DFT results

| Formula | Case | Method | Remark | Result |
|---|---|---|---|---|
| interfacial Ar in the Mo(110)/Al2O3(0001) coincidence interface (alpha polymorph of Al2O3, Al-terminated) | solute at the most compressed of the Mo sites, 0.77 nm² of interface per solute, matching 11:4 surface unit cells, rotated 7.1°, Al2O3 at 2.4% and -3.9% strain | r2SCAN | not checked against measurements; an idealized interface, with no sites tried inside the Al2O3; the cell's two interfaces act on each other across the thin layer; a lower, rearranged form isn't counted | segregation energy from a substitutional site in bulk Mo (negative if bound) -2.61 eV |
| bcc Mo symmetric tilt Σ9 (114)/[1-10] GB with Y solute | one solute per 0.84 nm² of boundary area | r2SCAN | this method missed its lab check | segregation energy from a substitutional site in bulk Mo (negative if bound) (most stable site) -2.62 eV |